Within SevenNet-0 (machine-learned potential), NiAgCu2In2 in P-6m2 (at 3 GPa) is found to have an atomic volume of 15.7 Å3/atom.